Simulation summary

compound, space group, case, method, density of states N(E) averaged over approximately E_F ± 0.2 eV [states/eV per atom]
ScNb3C2P2, P3m1, -0.5% uniaxial strain along [1-100], r2SCAN+D3(BJ), 0.222